Calculated properties

Compound  Symmetry  Functional  Remark  Highest-frequency Γ mode without LO–TO splitting [cm^-1]
KSrTlCl6  P312  MACE-MPA-0 (machine-learned potential)  without LO-TO splitting  232